With harmonic transition-state theory on r2SCAN+rVV10//rev-vdW-DF2, we obtain for the reaction Ru(acac)2(CO)2* → Ru(acac)(CO)2* + acac* on Ru(0001) precovered with 5.7 NH per nm² (1.59 nm² cell, acac: acetylacetonate) (remark: the same calculation in rev-vdW-DF2 missed its lab check on clean surfaces' barriers; any barrier to entering the layer is left out; DFT didn't follow the whole path; may be too fast, as any rise to the separated fragments isn't counted) a log10(reaction probability per collision from the gas) at 300 °C, site blocking by the layer ignored of 0.0.